{"formula": "cubic AlAs", "case": "vanadium-on-Al substitution, spin magnetic moments of 2 and 3 μB in charge states 0 and -1, respectively", "xc": "HSE06 hybrid DFT", "remark": "such values missed their lab check", "emission bandwidth at 0 K for electron capture by a center of charge 0 [eV]": 0.15, "spectral width of the emission at T = 0 K (h⁺ capture, initial q = -1) [eV]": 0.16}
{"formula": "wurtzite GaN", "sg": "P6_3mc, hexagonal", "case": "Be-vacancy pair (Be_Ga–V_Ga), spin magnetic moments of 2 and 1 μB in charge states +2 and +1, respectively", "xc": "HSE06 hybrid DFT", "remark": "the same atoms are lower as another defect; such values missed their lab check", "emission bandwidth at 0 K for electron capture by a center of charge +2 [eV]": 0.42}
{"formula": "A-La2O3", "case": "N-on-O substitution (N_O), spin magnetic moments of 0 and 1 μB in charge states +1 and 0, respectively, metastable in charge state 0", "xc": "HSE06 hybrid DFT", "remark": "one charge is never the lowest (negative U); the host also self-traps holes; such values missed their lab check", "spectral width of the emission at T = 0 K (h⁺ capture, initial q = 0) [eV]": 0.43}
{"formula": "4H-SiC", "case": "vacancy-H pair (V_C–H_i), C site with quasi-cubic stacking, spin magnetic moments of 1 μB in the +2 charge state and 0 μB in the +1 charge state, with the +2 state in a metastable atomic configuration", "xc": "HSE06 hybrid DFT", "remark": "one charge is never the lowest (negative U); such values missed their lab check", "emission bandwidth at 0 K for electron capture by a center of charge +2 [eV]": 0.43}
{"formula": "zinc-blende SiGe", "case": "vacancy-H pair (V_Ge–H_i), alloy with ordered site occupancy, spin-only moment 0 μ_B at charge state -1, 1 μ_B at charge state -2", "xc": "HSE06 hybrid DFT", "remark": "the same atoms are lower as another defect; the spin is unsure; such values missed their lab check", "spectral width of the emission at T = 0 K (h⁺ capture, initial q = -2) [eV]": 0.11}
{"formula": "low quartz (SiO2)", "case": "Tc-on-Si substitution (Tc_Si), spin magnetic moments of 2 and 1 μB in charge states +1 and 0, respectively", "xc": "HSE06 hybrid DFT", "remark": "the spin is unsure; such values missed their lab check", "emission bandwidth at 0 K for electron capture by a center of charge +1 [eV]": 0.57, "spectral width of the emission at T = 0 K (h⁺ capture, initial q = 0) [eV]": 0.60}
{"formula": "monoclinic HfO2", "case": "C-Sn pair (C_O–Sn_Hf), on O bonded to 4 Hf at 2.20 Å on average, magnetization 1 μB per cell at charge -1 and 0 μB per cell at charge -2", "xc": "r2SCAN meta-GGA", "remark": "one charge is never the lowest (negative U); the host also self-traps holes; such values missed their lab check", "spectral width of the emission at T = 0 K (h⁺ capture, initial q = -2) [eV]": 0.48}
{"formula": "zinc-blende GaAs", "case": "W at an interstitial site (W_i), spin magnetic moments of 1 and 0 μB in charge states +1 and 0, respectively", "xc": "HSE06 hybrid DFT", "remark": "such values missed their lab check", "emission bandwidth at 0 K for electron capture by a center of charge +1 [eV]": 0.11, "spectral width of the emission at T = 0 K (h⁺ capture, initial q = 0) [eV]": 0.12}
{"formula": "tetragonal GeO2", "case": "N-on-O substitution (N_O), spin magnetic moments of 1 and 0 μB in charge states +4 and +3, respectively, metastable in charge state +3", "xc": "HISS", "remark": "it has rearranged away from the named sites; the same atoms are lower as another defect; one charge is never the lowest (negative U); such values missed their lab check", "emission bandwidth at 0 K for electron capture by a center of charge +4 [eV]": 0.76}
{"formula": "w-AlN", "case": "Pd-on-Al substitution (Pd_Al), spin magnetic moments of 2 and 3 μB in charge states +1 and 0, respectively", "xc": "HISS", "remark": "such values missed their lab check", "emission bandwidth at 0 K for electron capture by a center of charge +1 [eV]": 0.51, "spectral width of the emission at T = 0 K (h⁺ capture, initial q = 0) [eV]": 0.46}
{"formula": "cubic In2O3", "case": "Ga-vacancy pair (Ga_In–V_In), on In bonded to 6 O at 2.19 Å on average and In bonded to 6 O at 2.19 Å on average, magnetization 1 μB per cell at charge -2 and 0 μB per cell at charge -3, not the lowest-energy form at charge -3", "xc": "HISS", "remark": "one charge is never the lowest (negative U); the host also self-traps holes; such values missed their lab check", "spectral width of the emission at T = 0 K (h⁺ capture, initial q = -3) [eV]": 0.50}
{"formula": "c-BN", "case": "Fe-on-B substitution (Fe_B), spin magnetic moments of 4 and 5 μB in charge states +1 and 0, respectively, metastable in charge state +1", "xc": "HSE06 hybrid DFT", "remark": "a lower electronic state was found; such values missed their lab check", "emission bandwidth at 0 K for electron capture by a center of charge +1 [eV]": 0.56}